First-principles data

- trigonal TiSSe [No. 164], at 2 GPa: r²SCAN density of states within about 0.2 eV of the Fermi level 0.218 states/eV per atom
- WC-type CrC [No. 187], under biaxial strain of -3% in the (0001) plane, other dimensions fixed: rSCAN density of states within about 0.2 eV of the Fermi level 0.268 states/eV per atom, mean Fermi velocity 4.216 10⁵ m/s, energy relative to the unstrained cell 41.77 meV/atom, mean in-plane stress, positive in tension -28.37 GPa
- hexagonal AlMoCo6 [No. 187]: PBE density of states within about 0.2 eV of the Fermi level 1.145 states/eV per atom, spin polarisation near the Fermi level -60.76 %, largest spin moment on one atom 1.023 μB
- cubic Co2BeGa [No. 225], at the lattice parameters of Co2MnGa: PBEsol (remark: doubtful) density of states within about 0.2 eV of the Fermi level 0.590 states/eV per atom
- monoclinic RbFePBr [No. 9]: LDA (remark: doubtful) density of states within about 0.2 eV of the Fermi level 0.643 states/eV per atom
- tetragonal Hf2HF [No. 115], at 6 GPa: PBE density of states within about 0.2 eV of the Fermi level 0.486 states/eV per atom, mean Fermi velocity 3.365 10⁵ m/s
- rhombohedral In2NAs [No. 160]: WC density of states within about 0.2 eV of the Fermi level 0.189 states/eV per atom, mean Fermi velocity 3.789 10⁵ m/s
- tetragonal Nb4TiN5 [No. 139], (100)-plane biaxial strain: +1%: PBE (remark: doubtful) density of states within about 0.2 eV of the Fermi level 0.469 states/eV per atom
- AlMoN2 [R-3m]: PBEsol density of states within about 0.2 eV of the Fermi level 0.286 states/eV per atom, mean Fermi velocity 6.195 10⁵ m/s
- rhombohedral RuNi [No. 166], (0001)-plane biaxial strain: +3%: optB88-vdW density of states within about 0.2 eV of the Fermi level 1.509 states/eV per atom, mean Fermi velocity 3.467 10⁵ m/s, energy relative to the unstrained cell 34.43 meV/atom, mean in-plane stress, positive in tension 13.80 GPa
- trigonal FeNi5 [No. 164], at 2 GPa: PBE density of states within about 0.2 eV of the Fermi level 1.364 states/eV per atom, spin polarisation near the Fermi level -74.13 %, largest spin moment on one atom 2.531 μB
- orthorhombic MnPtPdNi [No. 47], +1.8% shear deformation between [001] and [100]: PBEsol density of states within about 0.2 eV of the Fermi level 0.955 states/eV per atom, mean Fermi velocity 3.159 10⁵ m/s, spin polarisation near the Fermi level 7.86 %, largest spin moment on one atom 3.492 μB, energy relative to the unstrained cell 1.618 meV/atom, shear stress 2.165 GPa
- L12 Fe3Pt, (001)-plane biaxial strain: +2.4%: r²SCAN density of states within about 0.2 eV of the Fermi level 0.732 states/eV per atom, mean Fermi velocity 3.787 10⁵ m/s, spin polarisation near the Fermi level -69.09 %, largest spin moment on one atom 3.027 μB; vs experimental value: unstrained Fe3Pt (Cu3Au type, Pm-3m): ordered moment = 2.7 μB (for Fe, 4.2 K, atomically ordered)
- VSnSe4, two-dimensional (2D) nanosheet: PBE density of states within about 0.2 eV of the Fermi level 0.476 states/eV per atom
- hexagonal Be [No. 194], (0001)-plane biaxial strain: -0.8%: optB86b-vdW density of states within about 0.2 eV of the Fermi level 0.066 states/eV per atom, energy relative to the unstrained cell 1.103 meV/atom, mean in-plane stress, positive in tension -2.741 GPa
- PtMoTe4 [P-6m2]: LDA density of states within about 0.2 eV of the Fermi level 0.456 states/eV per atom
- rhombohedral Nb2Ta3Ru3 [No. 166], at 6 GPa: PBE density of states within about 0.2 eV of the Fermi level 0.977 states/eV per atom
- Zr3MoN4 [Cmmm], at 3 GPa: PBEsol density of states within about 0.2 eV of the Fermi level 0.314 states/eV per atom
- hexagonal MoReTe4 [No. 187]: r²SCAN density of states within about 0.2 eV of the Fermi level 0.329 states/eV per atom, spin polarisation near the Fermi level 74.98 %, largest spin moment on one atom 0.840 μB
- epsilon-FeSi-type NiSi: PBE density of states within about 0.2 eV of the Fermi level 0.334 states/eV per atom
- orthorhombic Ti5CN4 [No. 71], -0.8% [001] uniaxial strain: LDA density of states within about 0.2 eV of the Fermi level 0.378 states/eV per atom
- tetragonal InAl2N2As [No. 119]: PBE+D3 density of states within about 0.2 eV of the Fermi level 0.166 states/eV per atom
- trigonal Ge4SiC3 [No. 156], at 1.5 GPa: AM05 density of states within about 0.2 eV of the Fermi level 0.304 states/eV per atom
- tetragonal MnFeNi6 [No. 123], (001)-plane biaxial strain: -1%: PBEsol density of states within about 0.2 eV of the Fermi level 0.763 states/eV per atom, spin polarisation near the Fermi level -32.29 %, largest spin moment on one atom 3.181 μB, energy relative to the unstrained cell 1.954 meV/atom, mean in-plane stress, positive in tension -2.973 GPa